Q: What does CCSD(T)//ωB97X-D3(BJ) give for the gas-phase dissociative electron attachment e⁻ + Te(NH2)(NEtMe) → Te(NEtMe)⁻ + NH2 (remark: not checked against measurements)?
A: The thermochemical threshold energy at 0 K is 0.53 eV.

Q: What does CCSD(T)//ωB97X-D3(BJ) give for the gas-phase dissociative ionization e⁻ + AlH(nPr) → AlH + nPr⁺ (rearranged) + 2 e⁻ (remark: not checked against measurements)?
A: The thermochemical threshold energy at 0 K is 9.00 eV.

Q: What does PBE0-D3(BJ)//ωB97X-D3(BJ) give for the gas-phase dissociative electron attachment e⁻ + SeH(SiMe3) → SeH⁻ + SiMe3 (remark: not checked against measurements)?
A: The thermochemical threshold energy at 0 K is 1.39 eV.

Q: What does ωB97M-V//ωB97X-D3(BJ) give for the gas-phase dissociative electron attachment e⁻ + FeCpMe(CO) → FeCp(CO) + CH3⁻ (remark: not checked against measurements)?
A: The thermochemical threshold energy at 0 K is 1.83 eV.